First-principles data

When RbAg2PS4 [I-42m] is calculated with optB88-vdW, the theoretical Eg is 0.96 eV.
When MnFe2Si3 [Cmmm] (in the MnFe2Ge3 lattice) is calculated with hybrid DFT (HSE06), the theoretical Eg is 0.00 eV.
We ran optPBE-vdW on Y3Ag4Al2 [C2/m] and found that its theoretical Eg is 0.00 eV.
When Na3NbO8 [I-42m] is calculated with GW (G₀W₀@HSE06), the theoretical Eg is 6.40 eV.